Computed values

compound & symmetry & case & method & remark & result \\
\hline
monoclinic Hg3Zn2Se5 & Cm, No. 8 & Bi_Hg (site 2 of 3), substituted fraction x = 1/9 & hybrid DFT (HSE06) & - & theoretical widest gap in the density of states around E_F 1.012 eV; theoretical occupied-unoccupied gap 0.000 eV \\
trigonal Pt5Se9Te & P3m1, No. 156 & - & rVV10 & - & near-Fermi-level density of states (DOS, window half-width ≈ 0.4 eV) 0.327 states/eV per atom \\
orthorhombic MgZn2S2Te & Imm2, No. 44 & - & DFT (r2SCAN) & - & ΔH_f -0.98 eV per atom \\
Nb2Co3Sn & - & (10-10) film, about 9 Å thick (on the ordered crystal's own axes), with Ni for the outermost Co & DFT-PBEsol & - & mean nearest-neighbour (NN) spacing 2.370 angstrom; vertical height h between the lowest and highest atoms 7.397 angstrom; nearest-neighbour distance from a substitution site to the rest of the slab 2.416 angstrom \\
C14 TiZn2 & - & - & PET-OMat-S (machine-learned potential) & - & ΔH_f -0.20 eV per atom \\
tetragonal Sc3Zr (110) & P4/mmm, No. 123 & film 4.5 angstroms in thickness & DFT-PBEsol & - & near-Fermi-level density of states (DOS, window half-width ≈ 0.2 eV) 2.073 states/eV per atom \\
tetragonal AuTlS2 & P4/mbm, No. 127 & - & DFT (LDA) & - & theoretical occupied-unoccupied gap 0.000 eV \\
tetragonal Li2BaSiTe4 (100) & I-42m, No. 121 & film 7.5 angstroms in thickness & SOGGA & doubtful: it includes the strain energy of another functional's geometry & γ_surf 0.33 J/m2 \\